Simulation summary

* NaMo<sub>2</sub>O<sub>2</sub>(PO<sub>4</sub>)(P<sub>2</sub>O<sub>7</sub>) [P-1, #2]: r2SCAN+U calculated least direct gap 2.84 eV